First-principles data

- Ag4Ca3Si2 (C2/m): DFT (r2SCAN) L* (CIELAB colour) 82, a* -4, CIE 1976 b* coordinate 5, colour coordinate C* (CIELAB) 6
- GaCuPtHf (F-43m): DFT (r2SCAN) L* (CIELAB colour) 76, a* 7, CIE 1976 b* coordinate 7, colour coordinate C* (CIELAB) 10